* Mg2VO5 [Pnnm]: r2SCAN+U bulk modulus B 82 GPa
* Lu2O2S [#194], (0001) surface plane: r²SCAN E_surf 1.1 J/m2
* La3B3N [P-1]: r²SCAN bulk modulus B 67 GPa
* ErCl2 [#216]: r2SCAN+D4 (remark: 4f moments left out) highest magnetic moment on any atom 0.13 Bohr magnetons, μ0M 0.00 T, spin polarization ratio at the Fermi energy (absolute value) 0.00 %, E(lowest non-FM order) − E(FM) -7 meV per magnetic atom
* Cr2HfO8 [P-3m1]: HSE calculated direct gap Eg^dir 3.50 eV
* LiNi15Th16N32 [#87]: r²SCAN density 10.24 g/cm^3, formation energy with respect to competing phases 30 meV per atom, E_coh per atom 6.07 eV atom⁻¹, DOS at EF 0.34 per eV per atom
* TmNi2P2 [#139]: r²SCAN bulk modulus B 165 GPa
* Co2NiSb3 [#193]: r²SCAN V/N 17 Å^3/atom